DFT results

Calculations on monoclinic Na8Fe3S8 [C2] with r²SCAN yield a largest atomic moment of 3.45 μB and a magnetisation of 0.11 T.